First-principles data

film of NaScO₂ (0001) on CuInS₂ (101) by r2SCAN+rVV10 -> work of separation 0.368 J m⁻², shortest distance across the interface 2.77 Å, interface dipole potential step ΔV -2.95 eV
F-43m NdPdBi(110) on Fd-3m Si(110) by r2SCAN+rVV10 -> work of separation 1.88 J m⁻², shortest distance across the interface 2.41 Å, interface dipole potential step ΔV -1.49 eV
film of NbRu (101) on TiN (100) by r2SCAN+rVV10 -> work of separation 3.18 J m⁻², shortest distance across the interface 2.17 Å, work function difference (NbRu minus TiN) 1.63 eV
TiO₂ (110) (P4₂/mnm) on top of RuP₂ (010) by r2SCAN+rVV10 with HSE06 band edges -> VBM of TiO₂ relative to RuP₂ -1.87 eV, CBM of TiO₂ relative to RuP₂ 0.456 eV
film of monoclinic MoO₂ (010) on LiRhO₂ (101̄4) by r2SCAN+rVV10 (remark: this method failed a lab check: work of separation) -> work of separation 1.42 J m⁻²
Fm-3m VH2(110) on P42/mnm GeO2(110) by r2SCAN+rVV10 with HSE06 band edges (remark: this method failed a lab check: a barrier's change between two metals on one substrate) -> n-type SBH 0.748 eV, p-type SBH 3.00 eV
cubic ZnS (110) on top of ZnGeP₂ (110) by r2SCAN+rVV10 with HSE06 band edges -> VBM of ZnS relative to ZnGeP₂ -1.23 eV, CBM of ZnS relative to ZnGeP₂ 0.303 eV
SnSe₂/InSe vdW heterojunction by HSE06 with r2SCAN's spin-orbit shift -> computed Eg(InSe) 2.39 eV, computed Eg(SnSe₂) 1.45 eV
interface of GaSb with In₀.₆₂₅Al₀.₁₈₇₅Ga₀.₁₈₇₅As₀.₄₃₇₅Sb₀.₅₆₂₅, strained to GaSb (001) by HSE06+SOC -> CBM of In₀.₆₂₅Al₀.₁₈₇₅Ga₀.₁₈₇₅As₀.₄₃₇₅Sb₀.₅₆₂₅ relative to GaSb -0.356 eV, VBM of GaSb relative to In₀.₆₂₅Al₀.₁₈₇₅Ga₀.₁₈₇₅As₀.₄₃₇₅Sb₀.₅₆₂₅ 0.242 eV, computed Eg(GaSb) 0.589 eV, computed Eg(In₀.₆₂₅Al₀.₁₈₇₅Ga₀.₁₈₇₅As₀.₄₃₇₅Sb₀.₅₆₂₅) 0.475 eV
C2/c Y2GeO5(10-1) on P21/c ZrO2(11-1) by r2SCAN+rVV10 with HSE06 band edges -> VBM of Y₂GeO₅ relative to ZrO₂ -0.485 eV, CBM of Y₂GeO₅ relative to ZrO₂ 0.175 eV
film of NbC (100) on Y₂BiO₂ (101), fit 3 by r2SCAN+rVV10 -> work of separation 0.925 J m⁻², shortest distance across the interface 2.15 Å, work function difference (NbC minus Y₂BiO₂) 1.52 eV
fcc Co (110) deposited on AlSb (110) by r2SCAN+rVV10 with HSE06 band edges (remark: this method failed a lab check: a barrier's change between two metals on one substrate) -> n-type SBH 1.06 eV, p-type SBH 0.498 eV
film of InAs (111)A on hexagonal BN (0001), fit 2 by r2SCAN+rVV10 -> work of separation 0.357 J m⁻², shortest distance across the interface 3.32 Å, interface dipole potential step ΔV 0.507 eV
Ba₂Ga₃Ge (Fmmm, orthorhombic) by r2SCAN -> epitaxial strain on GaN(0001) (best simple match) 20.6 %
Ge (111) contacted by PtGe₂ by r2SCAN with HSE06 band edges -> n-type SBH 0.713 eV, p-type SBH -0.0608 eV
a-SiO₂ with a Hf₃Tl metal gate by r2SCAN with HSE06 band edges (remark: a learned potential made the glass; doubtful) -> p-type SBH 5.34 eV
film of IrO₂ (100) on ZnAl₂O₄ (110) by r2SCAN+rVV10 -> shortest distance across the interface 1.80 Å, interface dipole potential step ΔV -0.0493 eV
YB₄ (100) deposited on SiGe (110) by r2SCAN+rVV10 with HSE06 band edges (remark: this method failed a lab check: a barrier's change between two metals on one substrate) -> n-type SBH 0.747 eV, p-type SBH 0.261 eV
ZnSe (100) on top of BiOCl (001) by r2SCAN+rVV10 with HSE06 band edges -> VBM of ZnSe relative to BiOCl 2.74 eV, CBM of ZnSe relative to BiOCl 1.72 eV
bilayer CrOCl by r2SCAN+rVV10 -> work of separation 0.237 J m⁻², shear stiffness 20.1 GPa/nm, z_min(upper-layer nuclei) − z_max(lower-layer nuclei) 2.66 Å
film of cubic GaN (111)B on B₆As (0001), fit 3 by r2SCAN+rVV10 -> work of separation 5.36 J m⁻², shortest distance across the interface 1.53 Å, interface dipole potential step ΔV 0.637 eV
LaRu₂ (111) deposited on hexagonal MoTe₂ (0001) by r2SCAN+rVV10 with HSE06 band edges (remark: this method failed a lab check: a barrier's change between two metals on one substrate) -> n-type SBH 0.290 eV, p-type SBH 0.918 eV
trigonal Si₃N₄ (101̄0) on top of LaGaO₃ (100) by r2SCAN+rVV10 with HSE06 band edges -> VBM of Si₃N₄ relative to LaGaO₃ 2.33 eV, CBM of Si₃N₄ relative to LaGaO₃ 2.97 eV
SrFI on ZrNBr by HSE06 with r2SCAN's spin-orbit shift -> computed Eg(ZrNBr) 2.58 eV, computed Eg(SrFI) 5.42 eV